Calculated properties

Compound & Theory & Remark & Thermochemical threshold energy at 0 K [eV] \\
\hline
gas-phase dissociative electron attachment e⁻ + GeH3Et → GeH2Et + H⁻ & r2SCAN-D4//ωB97X-D3(BJ) & not checked against measurements & 2.79 \\
gas-phase dissociative ionization e⁻ + Si(OH)3(OMe) → Si(OH)3 + OCH3⁺ (rearranged) + 2 e⁻ & CCSD(T)//ωB97X-D3(BJ) & not checked against measurements & 12.55 \\
dissociative attachment process e + ScO(OH) → O + Sc(OH)⁻ in the gas phase & CCSD(T)//ωB97X-D3(BJ) & not checked against measurements & 6.16 \\
gas-phase dissociative ionization e⁻ + GaMe2(NEt2) → GaMe(NEt2)⁺ + CH3 + 2 e⁻ & ωB97M-V//ωB97X-D3(BJ) & not checked against measurements & 8.94 \\
gas-phase dissociative ionization e⁻ + HfCl3(NEt2) → HfCl2(NEt2)⁺ (rearranged) + Cl + 2 e⁻ & ωB97M-V//ωB97X-D3(BJ) & not checked against measurements & 11.64 \\
gas-phase ion-pair formation e⁻ + ZrCl(OEt) → Zr(OEt)⁺ + Cl⁻ + e⁻ & B2GP-PLYP-D3(BJ)//ωB97X-D3(BJ) & not checked against measurements; a ground state's spin is unsure & 7.50 \\
dissociative attachment process e + BaF2 → F + BaF⁻ in the gas phase & B2GP-PLYP-D3(BJ)//ωB97X-D3(BJ) & not checked against measurements & 5.20 \\
the gas-phase ion-pair formation e⁻ + BHMe2 → BMe2⁺ + H⁻ + e⁻ & CCSD(T)//ωB97X-D3(BJ) & not checked against measurements & 9.77 \\